With r2SCAN, we obtain for Sr3Ag2Sn4 (C2/m) a theoretical band gap of 0.00 eV.
With r²SCAN+rVV10, we obtain for C7H6N4S3 (P21) an electron mass (along a) of 1.5 m_e and an electron mass (along b) of 7.6 m_e.